When VFeCoPd (Pmmm) is calculated with PBEsol (remark: doubtful), the compression modulus is 215 GPa.

When AgHgInTe$_3$ (Cm) is calculated with MACE-MPA-0 (machine-learned potential), the compression modulus is 35 GPa.